First-principles data

Calculations on the etch step (*O)3SiF + HF(g) → (*O)2SiF2 + *OH (HF breaking the Si-O back bond; once the site has reacted with 1 HF) on bare α-quartz SiO2(0001), dangling bonds closed as Si–O–Si bridges (periodic slab with a lateral area of 1.44 nm²) with r2SCAN+rVV10 (remark: this method missed its lab check on barriers) yield a reaction barrier measured from the adsorbed initial state of 1.16 eV, a relative TS energy (separated reactants = 0) of 0.82 eV and an Ea,rev of 0.69 eV.